First-principles data

Calculations on WNbS4 in P-6m2 with PBE+D3(BJ) yield a ΔH_f of -1.04 eV/atom. Calculations on NbW2Ge2Si4 in C2/m with MS2 (remark: doubtful: it includes the strain energy of another functional's geometry) yield a ΔH_f of -0.22 eV/atom.